Simulation summary

r2SCAN+rVV10 gives one H2 molecule in SiO<sub>2</sub> glass of ordinary density modelled by the bond-switching method (at one supercell's bottleneck, with a closest H–O contact of 2.58 Å and its centre 2.53 Å from the nearest atom of the empty host) (remark: this method missed its lab check on average over such films; the glass is a bond-switching model) an E<sub>TS</sub> − E<sub>gas</sub> for permeation (TS: highest point of the easiest path through the glass, gas: free-gas reference state) of 0.05 eV, a diffusion activation energy E<sub>D</sub> (maximum along the most favourable pathway through the glass, measured from the most stable site) of 0.18 eV and a ΔZPE (permeation barrier) of 0.07 eV.